DFT results

Q: What does rev-vdW-DF2//r2SCAN+rVV10 give for an inhibitor layer of trimethoxy(propyl)silane (bound by Si(nPr)(OMe)3 → SiC6H15O3* + ½ H2) on bare Ru(0001) (1.57 nm² cell) (remark: r2SCAN+rVV10 missed its lab check on layers' densities and losses)?
A: The saturation coverage (until sites run out or further molecules gain over 1.1 eV less than the first) is 1.9 molecules per nm².

Q: What does r2SCAN+rVV10 give for an O atom (bonded to Mo) of intact adsorbed MoOCl4 on hydroxylated α-cristobalite SiO2(101) (single silanols, 4.9 OH/nm²) (surface concentration Γ = 0.61 nm⁻²)?
A: The bond length O-Mo is 1.65 Å and the height above the adsorbate-free surface's top heavy atom is 3.6 Å.

Q: What does rev-vdW-DF2//r2SCAN+rVV10 give for CHF3 adsorbed on the clean m-ZrO2(-111) surface (intact molecule, surface coverage 0.75 nm^-2) (remark: not checked against measurements)?
A: The adsorption energy (negative if bound) is -0.55 eV.

Q: What does LAK on r2SCAN geometries give for an O atom (bonded to 1 In and 3 Zn at 1.93 to 2.11 Å) in low-density a-InGaZnO4 model with ρ = 5.53 g·cm⁻³ (undefected host, quenched structure no. 4) (remark: such values missed their lab check; a learned potential made the glass)?
A: The quadrupole coupling C_Q of ¹⁷O is 1.95 MHz.